First-principles data

With DFT-r2SCAN, we obtain for antiperovskite Ni$_3$CdN a density of 9.04 g/cm³, an energy above competing phases of -88 meV/atom, a cohesive energy of 4.06 eV/atom and a states at Fermi level of 0.50 per eV per atom.
With DFT-r2SCAN, we obtain for the (010) surface of CrB-type NbB (Cmcm) a work function of 3.9 eV. In the lab, NbB (Cmcm) shows a work function of 3.58 eV (extrapolated to 0 K from linear high-temperature dependence).
With DFT-r2SCAN, we obtain for NiAs-type MnSe (P6$_3$/mmc, No. 194) a bulk modulus of 70 GPa.
With DFT-r2SCAN, we obtain for Y$_2$FeAl$_3$ (R$\bar{3}$m, No. 166) a net moment of 0.4 μB/atom.
Calculations on RhIr5 (P4/mmm) with r2SCAN+rVV10 yield a density of 21.04 g/cm³, an energy above competing phases of 6 meV/atom, a cohesive energy of 7.31 eV/atom and a states at Fermi level of 0.89 per eV per atom.
Calculations on a (001) slab of ordered Hf$_{0.8}$Ti$_{0.2}$C (I4/m, No. 87) with DFT-r2SCAN yield a work function of 4.2 eV.
Calculations on scheelite-type BaWO$_4$ (I4$_1$/a, No. 88) with AFQMC on cohesion (with the RPA's size correction) yield a cohesive energy by AFQMC of 6.442 eV per atom and a share of the cohesive energy that comes from correlation of 43 %.
Calculations on GdCoRuGe$_2$ (I$\bar{4}$m2, No. 119) with DFT-r2SCAN yield an energy of formation of -0.6 eV/atom.
With DFT-r2SCAN, we obtain for a (131) slab of Fe$_5$Co (Cmmm, No. 65) a surface energy of 2.6 J/m2.
With r2SCAN+rVV10, we obtain for Cu$_3$FeS$_8$ (R$\bar{3}$, No. 148) a net moment of 0.0 μB/atom.
With G₀W₀@r2SCAN, we obtain for K$_2$Zr$_2$O$_5$ (Pnna, No. 52) a calculated excess of the least direct gap over the band gap by G0W0, before the exciton of 0.00 eV.
Calculations on FeMo$_3$S$_4$ (P$\bar{1}$, No. 2) with DFT-r2SCAN yield a calculated band gap of 0.5 eV.